{"formula": "Ge", "sg": "P-3m1", "case": "neutral H interstitial, 36-atom cell, from the pure elements", "xc": "WC", "remark": "doubtful: it includes the strain energy of another functional's geometry", "energy of formation [eV]": 1.19}
{"formula": "orthorhombic BaF2", "case": "(001) face, 12.0 Å film", "xc": "HSE03", "computed lowest direct bandgap [eV]": 7.396, "experiment": "bulk BaF2 (fluorite, Fm-3m): smallest direct gap = 11.0 eV (single crystal, Γ15-Γ1 interband transition, above exciton peak, reflection spectra)"}
{"formula": "TaW2Si6", "sg": "Fmmm, orthorhombic", "case": "(001) face, 6.9 Å film", "xc": "DFT-PBE", "electron work function [eV]": 4.48}
{"formula": "ordered In0.2Al0.8P0.5Sb0.4As0.1", "sg": "Cm, monoclinic", "xc": "MACE-MPA-0 (machine-learned potential)", "isotropic aggregate VP [km/s]": 5.295, "speed of sound (shear waves, polycrystal) [km/s]": 2.784, "Debye characteristic temperature from elastic data [K]": 316.3}